DFT results

ordered Ta$_{1.75}$Nb$_{1.25}$Cr (space group No. 215) by LAK => density of states within about 0.4 eV of the Fermi level 1.204 states/eV per atom
Ca$_{4}$Mg$_{3}$CoS$_{8}$ (space group No. 42) by GGA-PBEsol => magnetic moment 0.06 μB per atom